DFT results

tetragonal HfZrO<sub>4</sub> (P-4m2) (+1.5% equibiaxial strain in (001)) was studied in DFT-PBEsol, where its static k value equals 151.6. When Hf0.5Zr0.5O2 (alloy, mixed orthorhombic/tetragonal) is measured, the static permittivity is 36 (298 K, 10 nm ALD film, oxygen-rich (10 s ozone dose), 1 kHz, zero bias, small-signal capacitance).